First-principles data

Q: What does HSE06 on r2SCAN geometries give for an In atom (bonded to 5 O and 1 H; to 5 O without the defect; 2.05 Å from the defect) at an O vacancy with one H 3.5 Å away (charge -1; as H on metal; the missing O was bonded to 3 In and 1 Zn; the metals nearest to the vacant site are In at 1.9 Å, In at 2.2 Å, In at 2.2 Å, In at 2.4 Å and Zn at 2.9 Å) in amorphous In-Ga-Zn-O (In:Ga:Zn = 4:2:3) (remark: such values missed their lab check, which had only other elements; a learned potential made the glass; it may ionize in a larger cell; metals trap two of the electrons, and in HSE06 such forms are almost never as stable as charge +1)?
A: The C_Q(¹¹⁵In) is 281 MHz.

Q: What does LAK on r2SCAN geometries give for an In atom (bonded to 6 O; 3.47 Å from the defect) at an O vacancy with one H 6.8 Å away (charge +1; as H on metal; the missing O was bonded to 2 In, 1 Ga and 1 Zn; the metals nearest to the vacant site are Zn at 1.9 Å, In at 1.9 Å, Ga at 2.3 Å, In at 2.5 Å and In at 3.4 Å) in amorphous In-Ga-Zn-O (In:Ga:Zn = 3:2:1) (remark: such values missed their lab check, which had only other elements; a learned potential made the glass; includes a lasting rearrangement of the glass; the sign means little, as η is near 1)?
A: The C_Q(¹¹⁵In) is 216 MHz.

Task: estimate the HSE06 on r2SCAN geometries result for an In atom (neighbours O at 2.10, 2.15, 2.21 and 2.25 Å; H at 1.83 Å; nearest metal In at 3.53 Å; 1.83 Å from the defect) at an O vacancy holding two H (charge 0; as two H on metals; the missing O was bonded to 3 In; nearest metals In at 2.0 Å, In at 2.1 Å, In at 2.2 Å, In at 3.3 Å and Zn at 3.3 Å) in amorphous indium-zinc oxide (5:1 In:Zn) (remark: such values missed their lab check, which had only other elements; a learned potential made the glass; the sign means little, as η is near 1).
Answer: C_Q(¹¹⁵In) 264 MHz and η (EFG) 0.90

Task: estimate the r2SCAN result for an In atom (bonded to 4 O and 1 H; to 4 O without the defect; 2.02 Å from the defect) at interstitial H (charge -1; as H on metal; nearest metals In at 2.0 Å, In at 2.0 Å, Ga at 2.6 Å, Zn at 3.2 Å and In at 3.3 Å) in amorphous In-Ga-Zn-O (In:Ga:Zn = 2:3:1) (remark: such values missed their lab check, which had only other elements; a learned potential made the glass; usually not the lowest form at this charge).
Answer: C_Q(¹¹⁵In) -270 MHz and η (EFG) 0.45

Q: What does LAK on r2SCAN geometries give for an In atom (with a share of the trapped electrons; neighbours O at 2.11, 2.17 and 2.18 Å; nearest metal In at 2.99 Å; 1.66 Å from the defect) at an O vacancy (charge 0; the missing O was bonded to 4 In; nearest metals In at 1.7 Å, In at 2.4 Å, In at 2.5 Å, In at 2.8 Å and Zn at 3.7 Å) in amorphous indium-zinc oxide (2:1 In:Zn) (remark: such values missed their lab check, which had only other elements; a learned potential made the glass; includes a lasting rearrangement of the glass; the sign means little, as η is near 1)?
A: The C_Q(¹¹⁵In) is -302 MHz and the η (EFG) is 0.85.

Q: What does HSE06 on r2SCAN geometries give for an In atom (bonded to 6 O at 2.09 to 2.40 Å) in amorphous In-Ga-Zn-O (In:Ga:Zn = 4:1:1) (quenched sample no. 6, free of defects) (remark: such values missed their lab check, which had only other elements; a learned potential made the glass)?
A: The C_Q(¹¹⁵In) is 198 MHz.

Task: estimate the HSE06 on r2SCAN geometries result for an In atom (bonded to 5 O; to 6 O without the defect; 2.48 Å from the defect) at an O vacancy holding one H (charge -1; as H on metal; the missing O was bonded to 2 In and 2 Zn; nearest metals Zn at 1.9 Å, In at 2.1 Å, Zn at 2.4 Å, In at 2.5 Å and Zn at 2.9 Å) in amorphous indium-zinc oxide (1:2 In:Zn) (remark: such values missed their lab check, which had only other elements; a learned potential made the glass; it may ionize in a larger cell; metals trap two of the electrons, and in HSE06 such forms are almost never as stable as charge +1; includes a lasting rearrangement of the glass).
Answer: C_Q(¹¹⁵In) 280 MHz

Q: What does r2SCAN give for an In atom (bonded to 5 O; 3.24 Å from the defect) at an O vacancy (charge +2; the missing O was bonded to 1 In and 2 Ga; nearest metals Ga at 2.1 Å, Ga at 2.3 Å, In at 3.2 Å, In at 3.4 Å and Ga at 3.5 Å) in amorphous In-Ga-Zn-O (In:Ga:Zn = 1:2:1) (remark: such values missed their lab check, which had only other elements; a learned potential made the glass; the structure isn't a minimum in HSE06; includes a lasting rearrangement of the glass)?
A: The C_Q(¹¹⁵In) is 331 MHz and the η (EFG) is 0.69.

Task: estimate the HSE06 on r2SCAN geometries result for an In atom (bonded to 5 O; 3.66 Å from the defect) at an O vacancy holding two H (charge 0; as two H on metals; the missing O was bonded to 3 In and 1 Ga; nearest metals In at 2.1 Å, Ga at 2.2 Å, In at 2.3 Å, In at 2.4 Å and In at 3.3 Å) in amorphous indium-gallium oxide (3:1 In:Ga) (remark: such values missed their lab check, which had only other elements; a learned potential made the glass).
Answer: C_Q(¹¹⁵In) 274 MHz

Q: What does HSE06 on r2SCAN geometries give for an In atom (bonded to 5 O; to 6 O without the defect; 3.86 Å from the defect) at an O vacancy (charge +2; the missing O was bonded to 2 In and 2 Zn; nearest metals In at 2.1 Å, Zn at 2.4 Å, In at 2.6 Å, Zn at 2.8 Å and Zn at 2.8 Å) in amorphous In-Ga-Zn-O (In:Ga:Zn = 5:1:3) (remark: such values missed their lab check, which had only other elements; a learned potential made the glass; includes a lasting rearrangement of the glass)?
A: The C_Q(¹¹⁵In) is 200 MHz.

Task: estimate the HSE06 on r2SCAN geometries result for an In atom (bonded to 6 O at 2.12 to 2.26 Å) in In2O3 with an amorphous structure (quenched sample no. 5, free of defects) (remark: such values missed their lab check, which had only other elements; a learned potential made the glass).
Answer: C_Q(¹¹⁵In) 205 MHz

Q: What does LAK on r2SCAN geometries give for an In atom (bonded to 5 O; 3.74 Å from the defect) at an O vacancy (charge 0; the missing O was bonded to 4 In; nearest metals In at 1.5 Å, In at 1.9 Å, In at 2.4 Å, In at 2.6 Å and In at 3.7 Å) in amorphous In-Ga-Zn-O (In:Ga:Zn = 10:1:1) (remark: such values missed their lab check, which had only other elements; a learned potential made the glass; includes a lasting rearrangement of the glass)?
A: The C_Q(¹¹⁵In) is 161 MHz.

Q: What does r2SCAN give for an In atom (bonded to 5 O at 2.04 to 2.26 Å) (the higher in coupling of 2 such) in amorphous In-Ga oxide (In:Ga = 1:1) (defect-free, quenched sample 6) (remark: such values missed their lab check, which had only other elements; a learned potential made the glass; the sign means little, as η is near 1)?
A: The C_Q(¹¹⁵In) is 218 MHz and the η (EFG) is 0.90.

Task: estimate the LAK on r2SCAN geometries result for an In atom (neighbours O at 2.14, 2.23, 2.24, 2.24 and 2.42 Å; H at 1.81 Å; nearest metal Zn at 3.01 Å; 1.8 Å from the defect) at an O vacancy with one H 2.1 Å away (charge -1; as H on metal; the missing O was bonded to 3 In; the metals nearest to the vacant site are In at 1.8 Å, In at 2.1 Å, In at 2.5 Å, In at 3.7 Å and In at 3.7 Å) in amorphous In-Ga-Zn-O (In:Ga:Zn = 3:1:2) (remark: such values missed their lab check, which had only other elements; a learned potential made the glass; the structure isn't a minimum in HSE06; it may ionize in a larger cell; metals trap two of the electrons, and in HSE06 such forms are almost never as stable as charge +1).
Answer: C_Q(¹¹⁵In) 307 MHz and η (EFG) 0.54

Q: What does LAK on r2SCAN geometries give for an In atom (bonded to 4 O; to 5 O without the defect; 2.35 Å from the defect) at an O vacancy (charge +2; the missing O was bonded to 3 In and 1 Zn; nearest metals In at 2.3 Å, In at 2.4 Å, In at 2.7 Å, Zn at 2.8 Å and Zn at 3.2 Å) in amorphous indium-zinc oxide (1:5 In:Zn) (remark: such values missed their lab check, which had only other elements; a learned potential made the glass)?
A: The C_Q(¹¹⁵In) is -181 MHz.

Q: What does r2SCAN give for an In atom (bonded to 6 O; 3.06 Å from the defect) at interstitial H (charge -1; as a hydroxyl; nearest metals Ga at 2.5 Å, In at 2.7 Å, Ga at 2.8 Å, Ga at 3.0 Å and In at 3.1 Å) in amorphous indium-gallium oxide (1:2 In:Ga) (remark: such values missed their lab check, which had only other elements; a learned potential made the glass; metals trap two of the electrons, and in HSE06 such forms are almost never as stable as charge +1; the sign means little, as η is near 1)?
A: The C_Q(¹¹⁵In) is 111 MHz and the η (EFG) is 0.93.

Q: What does HSE06 on r2SCAN geometries give for an In atom (bonded to 6 O; to 5 O without the defect; 2.76 Å from the defect) at interstitial H (charge -1; as a hydroxyl; nearest metals In at 2.6 Å, In at 2.8 Å, In at 2.8 Å, In at 2.8 Å and Ga at 2.8 Å) in amorphous indium-gallium oxide (2:1 In:Ga) (remark: such values missed their lab check, which had only other elements; a learned potential made the glass; metals trap two of the electrons, and in HSE06 such forms are almost never as stable as charge +1; includes a lasting rearrangement of the glass)?
A: The C_Q(¹¹⁵In) is 124 MHz.

Q: What does r2SCAN give for an In atom (bonded to 5 O and 1 H; to 5 O without the defect; 1.88 Å from the defect) at interstitial H (charge -1; as H on metal; nearest metals Zn at 1.9 Å, In at 1.9 Å, Zn at 2.1 Å, Zn at 2.2 Å and In at 3.4 Å) in amorphous In-Ga-Zn-O (In:Ga:Zn = 2:1:3) (remark: such values missed their lab check, which had only other elements; a learned potential made the glass; usually not the lowest form at this charge; includes a lasting rearrangement of the glass)?
A: The C_Q(¹¹⁵In) is 234 MHz and the η (EFG) is 0.66.

Task: estimate the LAK on r2SCAN geometries result for an In atom (bonded to 6 O; 3.78 Å from the defect) at an O vacancy holding one H (charge -1; as H on metal; the missing O was bonded to 3 In and 1 Ga; nearest metals Ga at 1.8 Å, In at 2.2 Å, In at 2.4 Å, In at 2.5 Å and Ga at 3.4 Å) in amorphous In-Ga-Zn-O (In:Ga:Zn = 2:1:2) (remark: such values missed their lab check, which had only other elements; a learned potential made the glass; it may ionize in a larger cell; metals trap two of the electrons, and in HSE06 such forms are almost never as stable as charge +1).
Answer: C_Q(¹¹⁵In) -262 MHz

Task: estimate the LAK on r2SCAN geometries result for an In atom (bonded to 4 O; to 5 O without the defect; 2.34 Å from the defect) at an O vacancy (charge 0; the missing O was bonded to 2 In, 1 Ga and 1 Zn; nearest metals In at 1.8 Å, Zn at 1.9 Å, In at 2.3 Å, Zn at 3.2 Å and Ga at 3.2 Å) in amorphous In-Ga-Zn-O (In:Ga:Zn = 1:3:2) (remark: such values missed their lab check, which had only other elements; a learned potential made the glass; includes a lasting rearrangement of the glass; the sign means little, as η is near 1).
Answer: C_Q(¹¹⁵In) 227 MHz

Task: estimate the LAK on r2SCAN geometries result for an In atom (bonded to 6 O; 2.72 Å from the defect) at interstitial H (charge -1; as a hydroxyl; nearest metals In at 2.6 Å, In at 2.7 Å, In at 3.2 Å, In at 3.2 Å and In at 3.4 Å) in amorphous indium-zinc oxide (1:1 In:Zn) (remark: such values missed their lab check, which had only other elements; a learned potential made the glass; it may ionize in a larger cell; metals trap two of the electrons, and in HSE06 such forms are almost never as stable as charge +1).
Answer: C_Q(¹¹⁵In) -174 MHz

Q: What does LAK on r2SCAN geometries give for an In atom (bonded to 5 O; to 6 O without the defect; 3.44 Å from the defect) at an O vacancy with one H 2.0 Å away (charge -1; as H on metal; the missing O was bonded to 1 In, 1 Ga and 1 Zn; the metals nearest to the vacant site are Zn at 1.6 Å, Ga at 1.7 Å, In at 2.3 Å, Zn at 3.4 Å and In at 3.4 Å) in amorphous In-Ga-Zn-O (In:Ga:Zn = 5:1:6) (remark: such values missed their lab check, which had only other elements; a learned potential made the glass; it may ionize in a larger cell; metals trap two of the electrons, and in HSE06 such forms are almost never as stable as charge +1)?
A: The C_Q(¹¹⁵In) is -265 MHz.

Task: estimate the r2SCAN result for an In atom (bonded to 6 O at 2.10 to 2.29 Å) in amorphous In-Ga-Zn-O (In:Ga:Zn = 1:1:2) (quenched sample no. 8, free of defects) (remark: such values missed their lab check, which had only other elements; a learned potential made the glass).
Answer: C_Q(¹¹⁵In) -153 MHz and η (EFG) 0.78

Q: What does HSE06 on r2SCAN geometries give for an In atom (bonded to 5 O at 2.06 to 2.21 Å) in amorphous indium-gallium oxide (1:5 In:Ga) (quenched sample no. 5, free of defects) (remark: such values missed their lab check, which had only other elements; a learned potential made the glass)?
A: The C_Q(¹¹⁵In) is -236 MHz.

Q: What does HSE06 on r2SCAN geometries give for an In atom (bonded to 5 O at 2.06 to 2.26 Å) in amorphous In-Ga-Zn oxide (In:Ga:Zn = 3:1:1) (defect-free, quenched sample 5) (remark: such values missed their lab check, which had only other elements; a learned potential made the glass; the sign means little, as η is near 1)?
A: The C_Q(¹¹⁵In) is -172 MHz.

Q: What does HSE06 on r2SCAN geometries give for an In atom (bonded to 5 O; 3.84 Å from the defect) at an O vacancy with one H 2.1 Å away (charge -1; as H on metal; the missing O was bonded to 2 In and 2 Zn; the metals nearest to the vacant site are Zn at 1.7 Å, In at 2.0 Å, Zn at 2.3 Å, In at 2.6 Å and Zn at 2.6 Å) in amorphous indium-zinc oxide (1:3 In:Zn) (remark: such values missed their lab check, which had only other elements; a learned potential made the glass; it may ionize in a larger cell; metals trap two of the electrons, and in HSE06 such forms are almost never as stable as charge +1)?
A: The C_Q(¹¹⁵In) is -140 MHz.